Simulation summary

Ac<sub>6</sub>Si<sub>2</sub>O<sub>3</sub>N<sub>6</sub> [P-1]
functional: r2SCAN+rVV10
mean atomic volume: 16.9 Å3/atom

Sc<sub>2</sub>NiSi<sub>2</sub> [C2/m]
functional: r2SCAN
mean atomic volume: 16.1 Å3/atom

Co16Al15B [P2/c]
functional: r2SCAN
mean atomic volume: 11.1 Å3/atom

YAuTe<sub>2</sub> [P3m1]
functional: r2SCAN
mean atomic volume: 30.9 Å3/atom

LaMg<sub>34</sub>B<sub>70</sub> [P6/m]
functional: r2SCAN
mean atomic volume: 9.7 Å3/atom

VTcSi<sub>4</sub> [P6<sub>4</sub>22]
functional: r2SCAN
mean atomic volume: 12.6 Å3/atom

TiPtSi [F-43m]
functional: r2SCAN
mean atomic volume: 16.8 Å3/atom

BaTi(PO4)2 [C2/m]
functional: r2SCAN
mean atomic volume: 13.9 Å3/atom

Rb<sub>7</sub>LiHf<sub>22</sub>Te<sub>48</sub> [P1]
functional: r2SCAN+rVV10
mean atomic volume: 34.0 Å3/atom

Cr3ZnN [P-4m2]
functional: r2SCAN
mean atomic volume: 12.5 Å3/atom

V<sub>6</sub>MoSe<sub>14</sub> [P6<sub>3</sub>/m]
functional: r2SCAN+D4
mean atomic volume: 20.8 Å3/atom

NiCu<sub>8</sub>Sn<sub>3</sub> [Cmcm]
functional: r2SCAN
mean atomic volume: 13.9 Å3/atom

Ba<sub>3</sub>Mg<sub>2</sub>Cu<sub>2</sub>P<sub>4</sub> [P-3m1]
functional: HSE06
mean atomic volume: 24.2 Å3/atom

Co<sub>16</sub>Ir<sub>3</sub> [P-3m1]
functional: r2SCAN
mean atomic volume: 11.6 Å3/atom

W<sub>3</sub>SbSe<sub>5</sub> [Cm]
functional: r2SCAN+rVV10
mean atomic volume: 21.0 Å3/atom

CrSiTeO<sub>8</sub> [C222<sub>1</sub>]
functional: r2SCAN+rVV10
mean atomic volume: 15.1 Å3/atom

BaCaCdGa<sub>2</sub>GeO<sub>8</sub> [P3]
functional: r2SCAN
mean atomic volume: 14.2 Å3/atom

Ac3SiN4F [I4/mcm]
functional: r2SCAN
mean atomic volume: 15.8 Å3/atom

Cu<sub>5</sub>Sc<sub>3</sub>In<sub>2</sub>O<sub>10</sub> [P-1]
functional: r2SCAN
mean atomic volume: 13.1 Å3/atom

Cd<sub>2</sub>TeO<sub>5</sub> [C2/c]
functional: r2SCAN
mean atomic volume: 12.9 Å3/atom

C<sub>4</sub>HB<sub>3</sub>N<sub>3</sub> [R-3m]
functional: r2SCAN+rVV10
mean atomic volume: 7.5 Å3/atom

In3Mo2S7 [P-6]
functional: optB86b-vdW
mean atomic volume: 22.7 Å3/atom

Bi<sub>2</sub>HgO<sub>4</sub> [C2/m]
functional: r2SCAN+rVV10
mean atomic volume: 16.9 Å3/atom

Ag<sub>3</sub>SF [C2/c]
functional: r2SCAN+rVV10
mean atomic volume: 16.5 Å3/atom

Ca<sub>23</sub>PtSb<sub>8</sub>(BO<sub>3</sub>)<sub>8</sub> [P3]
functional: r2SCANh
mean atomic volume: 18.4 Å3/atom

BaSrBi<sub>6</sub> [Fm-3m]
functional: r2SCAN+rVV10
mean atomic volume: 32.5 Å3/atom

La<sub>3</sub>BiO<sub>3</sub> [P4<sub>2</sub>/mnm]
functional: r2SCAN
mean atomic volume: 22.6 Å3/atom

Hf2Zr2Tl2C3 [R-3m], no spin
functional: r2SCAN
mean atomic volume: 16.9 Å3/atom

LiSi<sub>4</sub>Te [P-3m1]
functional: r2SCAN+rVV10
mean atomic volume: 21.5 Å3/atom

Na3Li3Sb2 [P3m1]
functional: r2SCAN+rVV10
mean atomic volume: 24.1 Å3/atom

Ga<sub>2</sub>WN<sub>4</sub> [I-4]
functional: r2SCAN+rVV10
mean atomic volume: 13.3 Å3/atom

La2Th2TiN5 [Immm]
functional: r2SCAN
mean atomic volume: 16.5 Å3/atom